Crystal	Symmetry	Case	Theory	Remark	Result
Pd₄Au₃	#166	-	DFT (PBEsol)	-	shear modulus 41 GPa; Young's modulus 114 GPa
KSbO₃	#148	-	PBEsol, with the gap widened to HSE06's	-	electronic permittivity with the gap widened to HSE06's 2.9; static permittivity with the gap widened to HSE06's 7.2
BaZnOS	#63	-	DFT (r2SCAN)	-	computed least direct gap 2.98 eV
BaSc2(TeO3)4	P-1	-	r²SCANh	-	computed band gap 4.67 eV
CaY2O4	Fd-3m	-	PBE0	without LO-TO splitting	highest zone-center phonon frequency 565 cm⁻¹
laitakarite (Bi₄Se₂S)	-	-	vdW-DF3-opt2	-	volume 29.7 Å³ per atom
Mn3Pd5	Cmmm	transition: Curie	r²SCAN linear response	-	Curie-Weiss temperature by linear response -290 K; magnon bandwidth by linear response 121 meV
Sc₂InSn₃ (118) surface	#141	-	DFT (r2SCAN)	-	surface energy 0.89 J/m²